First-principles data

When a Zn atom (bonded to 5 O at 1.99 to 2.21 Å) in non-crystalline In-Zn oxide of metal composition In:Zn = 1:5 (defect-free, melt-quenched sample 5) is calculated with r2SCAN with semicore states (remark: such values missed their lab check; a learned potential made the glass), the ⁶⁷Zn quadrupolar coupling constant C_Q is 13.2 MHz.
We ran r2SCAN+rVV10 on initially bare a-InGaZnO4 with 3.4 HF adsorbed per nm² (1.16 nm² surface cell) (remark: a rebuilt layer, which a real surface needn't reach; from a provisional projection; one patch of a glass that a learned potential made) and found that its mean H-O ICOHP for added H bonded to 1 O is -9.36 eV and its mean hydrogen–oxygen bond order (ICOBI) for added hydrogen bound to 1 O is 0.76.
When the band of the symmetric C-H stretch of CH3 bonded to Si (3 modes per cell) at the reacting site before the step O-SiMe3* + ZrCp(NMe2)3 → O-Zr(C5H5)(NMe2)2* + SiMe3(NMe2) (earlier: SiMe3(NMe2) binds at O-H and loses NMe2 as HNMe2) on (101) surface of α-cristobalite SiO2 with 4.9 Q³ silanols/nm² (cell area 1.6 nm²) is calculated with r2SCAN+rVV10 (remark: such values missed their lab check in r2SCAN+rVV10), the harmonic freq. (intensity-weighted avg.) is 3008 1/cm, the ν_anh (Morse estimate) is 2882 1/cm and the ν̃_harm with H replaced by ²H is 2162 1/cm.
We ran RPBE//rev-vdW-DF2 on the reaction TiCpCl3* + H* → TiCpCl2* + HCl* on Si-terminated TiSi(210) (axes b < c < a) (remark: this method puts whole depositions too far uphill) and found that its ΔE_r (each adsorbed species calculated separately) is 0.60 eV.